Calculations on Ta2SSe3 (space group R3m) with PET-OMAD-S (machine-learned potential) (remark: doubtful: it includes the strain energy of another functional's geometry) yield a ΔH_f of -0.91 eV/atom.

Calculations on InCu₇O₄ (indium copper oxide) (space group R3̄m, #166) with PBE yield a ΔH_f of -0.40 eV/atom.

Calculations on NaAgO (sodium silver oxide) (space group P4/mmm, #123) with SevenNet-l3i5 (machine-learned potential) yield a ΔH_f of -0.71 eV/atom.

Calculations on TaNbN2 (space group P-62m) with PET-MAD-S 1.6 (machine-learned potential) yield a ΔH_f of -1.37 eV/atom.

With PBEsol, we obtain for Li₄Zn₄AsP₃ (space group P4̄3m, #215) (remark: doubtful: it includes the strain energy of another functional's geometry) a ΔH_f of -0.53 eV/atom.

Calculations on intermetallic Mn₃Fe₃Sn₂ (space group P6̄m2, #187) with PBEsol yield a ΔH_f of 0.06 eV/atom.

Calculations on Ga3Al2P3Sb2 (space group R3m) with PET-OMat-S (machine-learned potential) yield a ΔH_f of -0.27 eV/atom.

With PBEsol, we obtain for Ag2Cu3PdSn2 (space group Pm) a ΔH_f of -0.10 eV/atom.

With PBEsol, we obtain for intermetallic Li₄Rh₂HgPb (space group R3m, #160) a ΔH_f of -0.26 eV/atom.

With LDA, we obtain for MoWS₃Se (space group Pm, #6) (remark: doubtful: it includes the strain energy of another functional's geometry) a ΔH_f of -0.99 eV/atom.

Calculations on MoFeB₈ (molybdenum iron boride) (space group C2/m, #12) with PBE yield a ΔH_f of -0.13 eV/atom.

With PBEsol, we obtain for Pb₂FeSe₂Te (space group P3m1, #156) a ΔH_f of -0.18 eV/atom.